compound; symmetry; system; experimental value; functional; remark; surface formation energy [J/m²]
LuCu6Ta7O22; R-3; (10-11) surface; -; r²SCAN; -; 1.17
CoFe₃Si₄; P3; (10-12) face; -; GGA-PBEsol; -; 2.70
AlAsSi₂; R3m; (01-18) face; -; r²SCAN; may be polar; 1.12
Ba₂K₃P; R-3m; (0001) face; -; r²SCAN; -; 0.11
Th3P4-type Sb₄Th₃; -; (310) face; -; r²SCAN; may be polar; 0.99
Zn2ZrTiN4; Pc; (102) surface; -; r²SCAN; -; 1.26
β-Ta; P4₂/mnm; (211) face; Ta (bcc, Im-3m): mean surface energy 2.8 J/m²; r²SCAN; -; 2.89
As₃LaLi₆; R-3m; (0001) face; -; r²SCAN; -; 0.58
LuSc₅Te₁₀Tl₂; Pm; (001) face; -; r²SCAN; -; 0.28
As₃In₄Te; I-42m; (101) face; -; r2SCAN+rVV10; -; 0.49
AuCu₂Ga₈; P4/mmm; (111) face; -; r²SCAN; -; 0.83
C₂NbTa; P6₃/mmc; (10-10) face; -; r²SCAN; -; 2.21
tetragonal BMo₂; I4/mcm; (310) face; -; r²SCAN; -; 3.34
MgZnBr4; P2/m; (102) surface; -; r²SCAN; -; 0.09
Al₂Ca₅Sb₆; Pbam; (041) face; -; r²SCAN; -; 0.60
Ca₉In₃O₂; P-3m1; (01-11) face; -; r²SCAN; -; 0.75
TaTi₂; I4/mmm; (001) face; -; LDA; -; 1.78
SeTe₂Zr; P2₁/m; (100) face; -; r2SCAN+D4; -; 0.20
CoNi₂Si₆; C2/c; (33-1) face, no spin; -; GGA-PBEsol; -; 1.65
AgCd2InSb4; Pc; (102) surface; -; r²SCAN; -; 0.42
CuCr2Te4; Fd-3m; (100) surface; -; r²SCAN; -; 0.57
PRuW; Pnma; (210) face; -; r²SCAN; -; 2.00
Hg₂Sn; P-3m1; (11-21) face; -; r2SCAN+rVV10; -; 0.45
BaPtSe3; P63/mmc; (21-30) surface; -; r2SCAN+rVV10; perhaps lowered by a distortion; 0.49